AlHMe2 adsorbed on bare monoclinic ZrO2(-111) (coverage 0.75 per nm², intact) was studied in r²SCAN+rVV10, where its shortest bond from adsorbate H to surface Zr equals 2.07 Å, its shortest bond from adsorbate Al to surface O equals 1.79 Å, its largest change in Al-H bond length on adsorption equals 0.121 Å and its largest change in Al-C bond length on adsorption equals 0.051 Å.